Crystal & Space group & Functional & Mean density of states in a window of roughly ±0.2 eV centred on E_F [states/eV per atom] \\
\hline
Ru2MoW3 & Cmmm & DFT (LDA) & 0.817 \\